rhombohedral Br₆MgV (space group #148), (0001)-plane biaxial strain: -3% by HSEsol -> net magnetic moment 0.12 μB per atom
monoclinic C₃MoNb₄Ta (space group #8) by r2SCAN -> formation energy -0.56 eV per atom
tetragonal AgCu₂ (space group #139) by vdW-DF-cx -> density of states within about 0.2 eV of the Fermi level 0.275 states/eV per atom, mean Fermi velocity 10.62 10⁵ m/s
Sc9Al3N2 (space group P-3m1), at 4 GPa by PBEsol (remark: doubtful: the average over energy may be far from the value at the Fermi level itself, and can even change the other way) -> density of states within about 0.4 eV of the Fermi level 0.726 states/eV per atom
monoclinic Hg₃I₃P (space group #6), in the Hg₃AsI₃ lattice by TASK -> mean electron effective mass 0.14 electron masses
orthorhombic AgCuO₈Sr₂Y₂ (space group #38) by r2SCAN -> formation energy -2.32 eV per atom
tetragonal Al₄NiRh₃ (space group #123) by HSE06 -> lowest optical phonon at the zone centre (negative if imaginary) 98.84 cm⁻¹
hexagonal C₂TaW₂ (space group #194) by LAK (remark: doubtful: it includes the strain energy of another functional's geometry) -> formation energy 0.06 eV per atom